Simulation summary

Crystal	Symmetry	System	Functional	Remark	Result
zinc blende ZnS	F-43m, No. 216	Ni_Zn, 1-in-16 replacement	r2SCAN+rVV10	-	total magnetic moment per cell 2 μ_B; highest spin moment of any atom 1.339 μ_B
BaLaNO	Pca2₁, No. 29	-	DFT (r2SCAN)	-	CBM effective mass 0.45 m₀
Ca3TaO6	R-3	neutral Ta vacancy (site 2 of 2), 40-atom cell, from the pure elements	MACE-MPA-0 (machine-learned potential)	-	energy of formation 11.4 eV
YCo₄Ni₈	C2/m, No. 12	V_Co⁰, 26-atom supercell, elemental reference states	DFT (r2SCAN)	doubtful: it includes the strain energy of another functional's geometry	energy of formation 1.1 eV